r2SCAN+rVV10 run on CsYSe2 [R-3m], (10-14) surface finished: γ_surf = 0.43 J/m2
r²SCAN run on Hf3Zr6O(2 2 1) surface [Cmc21] finished: γ_surf = 1.93 J/m2
r2SCAN+rVV10 run on Cd2ZnSe3(1 3 0) surface [Imm2] finished: γ_surf = 0.60 J/m2
r²SCAN run on Nb2Al3(0 0 1) surface [I4/mmm] finished: γ_surf = 1.32 J/m2
r2SCAN+D4 run on TaS5(0 1 0) surface [P21/m] (remark: perhaps lowered by a distortion) finished: γ_surf = 0.27 J/m2
r²SCAN run on HgGaAlS4(1 0 3) surface [I-4] finished: γ_surf = 0.58 J/m2
r²SCAN run on Er2PdSi3(20-21) surface [P6/mmm] finished: γ_surf = 1.30 J/m2
r²SCAN run on Zr2Se(0 1 0) surface [Pnnm] finished: γ_surf = 1.39 J/m2
r²SCAN run on K2LiTa6O12(PO4)3(1 0 0) surface [P1] (remark: may be polar) finished: γ_surf = 0.95 J/m2
r²SCAN run on FeGa35N36(01-11) surface [P3m1] finished: γ_surf = 2.75 J/m2
r²SCAN run on SrPdSi(10-13) surface [P63/mmc] finished: γ_surf = 0.92 J/m2
r²SCAN run on SrScF5(1 1 1) surface [C2/c] finished: γ_surf = 0.45 J/m2